Computed values

MACE-MPA-0 (machine-learned potential) gives Al7Co2Cu2 (C2/m, monoclinic) an E_f of -0.3 eV per atom.
hybrid DFT (HSE06) predicts that IrRuTaMg (F-43m, cubic) has an E_f of -0.8 eV per atom.
SevenNet-l3i5 (machine-learned potential) predicts that Ga3Co2Mg2 (C2/m, monoclinic) has an E_f of -0.2 eV per atom.
vdW-DF-cx predicts that GaInZnSe3Te (P1, triclinic) (50% unlike-species pairs, P1 ordering) (remark: doubtful: it includes the strain energy of another functional's geometry) has an E_f of -0.5 eV per atom.